Calculated properties

compound & space group & case & method & shortest Li–N bond length, q = +1 [Å] \\
\hline
Si2CN4 & Aea2 & interstitial Li & DD-RSH-CAM & 2.16 \\